DFT results

- rock salt AgCl, (001) surface, 16.8 Å thick film: HSE06 hybrid DFT E_vac − E_CBM 4.04 eV [experimental value: AgCl (Fm-3m): electron affinity 3 eV]
- Ga4AlAs4Sb (Cm, monoclinic), (010) surface, 6.1 Å thick film: DFT (PBE) E_vac − E_CBM 4.70 eV
- β-Ge3N4 (P63/m), (0001) surface, 6.2 Å film: DFT-LDA E_vac − E_CBM 5.57 eV
- MgZnO2 (R-3m), (10-10) surface, 4.3 Å film: PBEsol+D3 E_vac − E_CBM 2.78 eV